crystal, space group, functional, remark, energy of mixing from ZrTe and ZrSe in the P63/mmc structure [meV/atom]
Zr₃Te₂Se, Cmcm, DFT-LDA, doubtful: it includes the strain energy of another functional's geometry, 39.57